DFT results

With r2SCAN, we obtain for InTi$_{9}$Sc$_{8}$B$_{36}$ [R$\bar{3}$m] a volume of 9 Å³/atom. Calculations on GaPrBa$_{2}$S$_{5}$ [Fmmm] with r2SCAN yield a volume of 25 Å³/atom. With r²SCAN+rVV10, we obtain for Ca2AlNbO6 [P21/c] a volume of 11 Å³/atom. With r2SCAN, we obtain for CuGeAsS [Pmm2] a volume of 20 Å³/atom.